First-principles data

rhombohedral ordered AlP0.4As0.6 (space group R3m); PBE+D3(BJ); c13: 39.39 GPa; c33: 155.8 GPa; c44: 38.87 GPa; Poisson's ratio ν_H in the Hill approximation: 0.262; empirically estimated Vickers hardness: 6.681 GPa; polycrystalline P-wave velocity: 6.535 km s⁻¹
tetragonal CuBiO2 (space group P4mm); PBE+D3(BJ); c13: 41.27 GPa; c33: 67.28 GPa; c44: 11.18 GPa; Poisson's ratio ν_H in the Hill approximation: 0.358; polycrystalline P-wave velocity: 3.310 km s⁻¹; polycrystalline transverse sound velocity: 1.555 km s⁻¹
tetragonal NaBiTi2O6 (space group P4mm); PW91 (remark: doubtful: it relaxed to a cell whose proportions differ from the given one's by over 8%); c13: 62.94 GPa; c33: 44.13 GPa; c44: 13.70 GPa; Poisson's ratio ν_H in the Hill approximation: 0.327
tetragonal YGaN2 (space group P-4m2); GGA-PBE; c13: 106.8 GPa; c33: 160.6 GPa; c44: 32.41 GPa
trigonal Al3PAs2 (space group P3m1); PBE+D3(BJ); c13: 38.80 GPa; c33: 153.7 GPa; c44: 38.53 GPa; Poisson's ratio ν_H in the Hill approximation: 0.261; empirically estimated Vickers hardness: 6.615 GPa; polycrystalline P-wave velocity: 6.405 km s⁻¹
rhombohedral CdZrO3 (space group R3c); r²SCAN; c13: 124.3 GPa; c33: 215.7 GPa; c44: 73.84 GPa; Poisson's ratio ν_H in the Hill approximation: 0.322; polycrystalline P-wave velocity: 6.514 km s⁻¹; polycrystalline transverse sound velocity: 3.336 km s⁻¹
tetragonal RbMgBi (space group P4/nmm); GGA-PBEsol; c13: 11.46 GPa; c33: 27.69 GPa; c44: 9.23 GPa; Poisson's ratio ν_H in the Hill approximation: 0.237; polycrystalline P-wave velocity: 2.703 km s⁻¹; polycrystalline transverse sound velocity: 1.587 km s⁻¹
tetragonal ordered Sn0.0625Si0.4375Ge0.5 (space group P-4m2); PW91; c13: 44.72 GPa; c33: 121.6 GPa; c44: 60.59 GPa; Poisson's ratio ν_H in the Hill approximation: 0.208; empirically estimated Vickers hardness: 7.687 GPa; polycrystalline P-wave velocity: 5.843 km s⁻¹
tetragonal Mg5Zn2O7 (space group I4/mmm); GGA-PBE; c13: 106.5 GPa; c33: 259.3 GPa; c44: 120.9 GPa
Au2ScGaS4 (space group P-3m1); GGA-PBE; c13: 51.26 GPa; c33: 260.4 GPa; c44: 9.49 GPa; Poisson's ratio ν_H in the Hill approximation: 0.356; polycrystalline P-wave velocity: 3.937 km s⁻¹; polycrystalline transverse sound velocity: 1.859 km s⁻¹
scheelite-type TlTcO4; LDA; c13: 31.13 GPa; c33: 47.98 GPa; c44: 15.45 GPa; Poisson's ratio ν_H in the Hill approximation: 0.364; polycrystalline P-wave velocity: 2.938 km s⁻¹; polycrystalline transverse sound velocity: 1.358 km s⁻¹
tetragonal ordered CdTe0.5S0.5 (space group P4/mmm); GGA-PBE; c13: 34.76 GPa; c33: 99.33 GPa; c44: 23.43 GPa; Poisson's ratio ν_H in the Hill approximation: 0.297; polycrystalline P-wave velocity: 3.799 km s⁻¹; polycrystalline transverse sound velocity: 2.041 km s⁻¹
trigonal ordered MgCl1.5Br0.5 (space group P3m1); LDA; c13: 12.58 GPa; c33: 33.98 GPa; c44: 8.82 GPa
tetragonal MnCoNi6 (space group P4/mmm); GGA-PBE; c13: 147.8 GPa; c33: 271.4 GPa; c44: 131.1 GPa; largest local spin magnetic moment μ_spin: 3.297 μ_B
trigonal Cd3Mg3SSe5 (space group P3m1); GGA-PBE; c13: 32.04 GPa; c33: 73.66 GPa; c44: 13.79 GPa; Poisson's ratio ν_H in the Hill approximation: 0.348; polycrystalline P-wave velocity: 3.994 km s⁻¹; polycrystalline transverse sound velocity: 1.926 km s⁻¹
hexagonal HfVN2 (space group P-6m2); GGA-PBEsol; c13: 166.9 GPa; c33: 631.7 GPa; c44: 129.2 GPa; Poisson's ratio ν_H in the Hill approximation: 0.276; polycrystalline P-wave velocity: 6.849 km s⁻¹; polycrystalline transverse sound velocity: 3.811 km s⁻¹
trigonal Mg3SSeTe (space group P3m1); GGA-PBEsol; c13: 30.71 GPa; c33: 76.37 GPa; c44: 11.60 GPa; Poisson's ratio ν_H in the Hill approximation: 0.356; polycrystalline P-wave velocity: 4.498 km s⁻¹; polycrystalline transverse sound velocity: 2.127 km s⁻¹
rhombohedral NaAgClBr (space group R3m); GGA-PBEsol; c13: 27.65 GPa; c33: 42.48 GPa; c44: 10.94 GPa
MgZnSe2 (space group P3m1); LDA; c13: 37.98 GPa; c33: 104.4 GPa; c44: 16.02 GPa
Hg2SSe (space group R-3m); LDA; c13: 68.10 GPa; c33: 114.5 GPa; c44: 29.56 GPa; Poisson's ratio ν_H in the Hill approximation: 0.356; polycrystalline P-wave velocity: 3.427 km s⁻¹; polycrystalline transverse sound velocity: 1.618 km s⁻¹
tetragonal CSi9 (space group I-4); GFN1-xTB (tight binding); c13: 79.33 GPa; c33: 156.0 GPa; c44: 69.95 GPa; Poisson's ratio ν_H in the Hill approximation: 0.277; empirically estimated Vickers hardness: 8.238 GPa; polycrystalline P-wave velocity: 8.808 km s⁻¹
hexagonal LiBaP (space group P-62m); PBE+D3(BJ); c13: 29.35 GPa; c33: 83.27 GPa; c44: 34.57 GPa
trigonal SiSSe (space group P3m1); PBE+D3(BJ); c13: 9.10 GPa; c33: 37.88 GPa; c44: 12.30 GPa; Poisson's ratio ν_H in the Hill approximation: 0.213
1T-TiSe2; PBE+D3(BJ); c13: 18.30 GPa; c33: 61.01 GPa; c44: 22.49 GPa [measured: C33 39 GPa (trigonal, single crystal, inelastic neutron scattering), C44 14.3 GPa (trigonal, single crystal, inelastic neutron scattering)]
rhombohedral ScSbSe2Te (space group R3m); optB88-vdW; c13: 19.11 GPa; c33: 48.99 GPa; c44: 19.32 GPa
gamma-TiAl, on the lattice of TiGa; GGA-PBEsol; c13: 119.1 GPa; c33: 182.2 GPa; c44: 138.2 GPa; Poisson's ratio ν_H in the Hill approximation: 0.273; polycrystalline P-wave velocity: 7.688 km s⁻¹; polycrystalline transverse sound velocity: 4.298 km s⁻¹ [measured: unstrained TiAl (γ, P4/mmm): Poisson's ratio 0.238]
SnSi5C6 (space group P31m); GFN1-xTB (tight binding); c13: 81.09 GPa; c33: 434.6 GPa; c44: 94.25 GPa; Poisson's ratio ν_H in the Hill approximation: 0.246; empirically estimated Vickers hardness: 17.83 GPa; polycrystalline P-wave velocity: 9.405 km s⁻¹
trigonal CuHfN2 (space group P3m1); GGA-PBE; c13: 102.8 GPa; c33: 316.9 GPa; c44: 36.79 GPa; Poisson's ratio ν_H in the Hill approximation: 0.342; polycrystalline P-wave velocity: 5.382 km s⁻¹; polycrystalline transverse sound velocity: 2.638 km s⁻¹
trigonal Al3As2Sb (space group P3m1); RPBE; c13: 26.55 GPa; c33: 118.3 GPa; c44: 31.78 GPa; Poisson's ratio ν_H in the Hill approximation: 0.238; empirically estimated Vickers hardness: 5.397 GPa; polycrystalline P-wave velocity: 5.317 km s⁻¹
rhombohedral ZnSnO3 (space group R32); GGA-PBEsol; c13: 111.1 GPa; c33: 246.6 GPa; c44: 52.93 GPa; Poisson's ratio ν_H in the Hill approximation: 0.351; polycrystalline P-wave velocity: 6.040 km s⁻¹; polycrystalline transverse sound velocity: 2.894 km s⁻¹
tetragonal ordered RbIn0.5Ga0.5Se2 (space group I-42m); GGA-PBEsol; c13: 8.84 GPa; c33: 77.01 GPa; c44: 10.45 GPa; Poisson's ratio ν_H in the Hill approximation: 0.261; polycrystalline P-wave velocity: 2.890 km s⁻¹; polycrystalline transverse sound velocity: 1.643 km s⁻¹
tetragonal ordered Mg0.5Hg0.5S (space group P-4m2), on the lattice of CdHgS2; GGA-PBEsol; c13: 38.98 GPa; c33: 59.42 GPa; c44: 25.88 GPa; Poisson's ratio ν_H in the Hill approximation: 0.327; polycrystalline P-wave velocity: 3.864 km s⁻¹; polycrystalline transverse sound velocity: 1.959 km s⁻¹